First-principles data

delafossite CuTaN2 in R-3m by r²SCAN with independent particles and HSE06's gap, where absorption reaches 1 per μm (remark: by direct transitions alone, 0.22 eV above the indirect gap) → photon energy at α = 1 × 10⁴ cm⁻¹ 1.75 eV
KCuZrS$_3$ in Cmcm by r²SCAN+rVV10 with independent particles and HSE06's gap, where absorption reaches 1 per μm (remark: by direct transitions alone, 0.07 eV above the indirect gap) → photon energy at α = 1 × 10⁴ cm⁻¹ 1.53 eV
Ge$_2$As$_2$Te$_5$ in P$\bar{3}$m1 by r²SCAN with independent particles and optB86b-vdW's gap, where absorption reaches 1 per μm (remark: by direct transitions alone, 0.19 eV above the indirect gap) → photon energy at α = 1 × 10⁴ cm⁻¹ 0.44 eV
CuPt-type In$_{0.5}$Ga$_{0.5}$P by r²SCAN with independent particles and HSE06's gap, where absorption reaches 1 per μm → photon energy at α = 1 × 10⁴ cm⁻¹ 1.65 eV
K$_4$HfTe$_4$ in Pnma by r²SCAN+rVV10 with independent particles and HSE06's gap, where absorption reaches 1 per μm (remark: by direct transitions alone, 0.05 eV above the indirect gap) → photon energy at α = 1 × 10⁴ cm⁻¹ 3.30 eV
Na$_4$Sn$_3$F$_{10}$ in C2/c by r²SCAN with independent particles and HSE06's gap, where absorption reaches 1 per μm (remark: by direct transitions alone, 0.43 eV above the indirect gap) → photon energy at α = 1 × 10⁴ cm⁻¹ 4.65 eV
CsF$_5$ in Imm2 by r²SCAN with independent particles and HSE06's gap, where absorption reaches 1 per μm → photon energy at α = 1 × 10⁴ cm⁻¹ 4.51 eV
Li$_4$CaSn$_4$Te$_7$ in P$\bar{3}$m1 by r²SCAN+rVV10 with independent particles and HSE06's gap, where absorption reaches 1 per μm → photon energy at α = 1 × 10⁴ cm⁻¹ 1.27 eV
NbTeI in R3m by r²SCAN+rVV10 with independent particles and G0W0's gap, where absorption reaches 1 per μm (remark: by direct transitions alone, 0.57 eV above the indirect gap) → photon energy at α = 1 × 10⁴ cm⁻¹ 1.58 eV
InVO$_4$ in Cmcm by an independent-particle absorption spectrum (r²SCAN, shifted to HSE06's gap) → photon energy at α = 1 × 10⁴ cm⁻¹ 4.97 eV, electronic contribution to the relative permittivity at the independent-particle level 4.00, Abbe's number 26.9, polarization anisotropy of the absorption onset 0.14 eV, calculated energy of the absorption threshold above the fundamental gap 0.26 eV
Zn$_2$InSi$_2$As$_5$ in C222$_1$ by r²SCAN+rVV10 with independent particles and HSE06's gap, where absorption reaches 1 per μm → photon energy at α = 1 × 10⁴ cm⁻¹ 1.78 eV
I-phase Cu$_2$MoS$_4$ by r²SCAN+rVV10 with independent particles and HSE06's gap, where absorption reaches 1 per μm (remark: by direct transitions alone, 0.38 eV above the indirect gap) → photon energy at α = 1 × 10⁴ cm⁻¹ 2.28 eV
LiMgSb in P6$_3$mc by r²SCAN+rVV10 with independent particles and r²SCAN+rVV10's gap, where absorption reaches 1 per μm (remark: by direct transitions alone, 0.69 eV above the indirect gap) → photon energy at α = 1 × 10⁴ cm⁻¹ 2.14 eV
RbVNF$_3$ in P4mm by an independent-particle absorption spectrum (r²SCAN, shifted to HSE06's gap) (remark: by direct transitions alone, 2.15 eV above the indirect gap) → photon energy at α = 1 × 10⁴ cm⁻¹ 5.13 eV
SiTe in Cmc2$_1$ by r²SCAN+rVV10 with independent particles and HSE06's gap, where absorption reaches 1 per μm (remark: by direct transitions alone, 0.45 eV above the indirect gap) → photon energy at α = 1 × 10⁴ cm⁻¹ 1.44 eV
SbSiTe3 in R-3 by r²SCAN+D4 with independent particles and r²SCAN+D4's gap, where absorption reaches 1 per μm → photon energy at α = 1 × 10⁴ cm⁻¹ 1.06 eV